Simulation summary

Al2Lu (Fd-3m), Lu on Al's site paired with one Al vacancy | DFT (PBEsol) (remark: not checked against measurements) | pairing energy for Al vacancy and Lu on Al's site (isolated defects minus complex) 0.36 eV
gaseous NbH4⁺, triplet, rearranged, cation of: niobium tetrahydride | ωB97X-D3(BJ) | charge on the Nb atom from Hirshfeld population analysis (HPA) 0.93 e | Hirshfeld charge per H atom 0.01 e | net Hirshfeld spin population at the Nb site 1.92 | per-atom H Hirshfeld spin population 0.02